Simulation summary

crystal	symmetry	method	result
MgV4O10	Amm2	r2SCAN+U	net magnetization 0.00 Bohr magnetons per atom
monoclinic SnTeS	P2_1/c	DD-r2SCANH with spin-orbit coupling	computed bandgap 1.84 eV